C6H6BFO2 (P2_1/c, No. 14), biaxially strained by +2% in the (010) plane by RS-DDH → computed band gap 6.62 eV
CsFeSb (P4/nmm, No. 129) by GGA-PBEsol → net moment 0.00 μB per atom
C4H9NO4S (Pc, No. 7) by RS-DDH → computed band gap 7.53 eV
EuCu2Si2 (I4/mmm), at 16 GPa by GGA-PBEsol → density of states within about 0.2 eV of the Fermi level 1.179 states/eV per atom, spin polarisation near the Fermi level 76.41 %, largest spin moment on one atom 6.344 μB
Si7C (Pm, No. 6) by GGA-PBEsol → density of states within about 0.2 eV of the Fermi level 0.094 states/eV per atom
Na2LiSbSe4 (I-4, No. 82), keeping the Na2LiPSe4 lattice by GGA-PBEsol → onset of strong absorption (10 per μm) 1.882 eV, reflectance at 589 nm 33.36 %, refractive index at 589 nm 3.391, extinction coefficient at 589 nm 1.036, refractive index at 193 nm 1.627, extinction coefficient at 193 nm 1.780
NiAs-type NbS by HSE12 → density of states within about 0.2 eV of the Fermi level 0.475 states/eV per atom, mean Fermi velocity 7.514 10⁵ m/s
K2NiH4 (I4/mmm, No. 139) by HSE → computed band gap 3.15 eV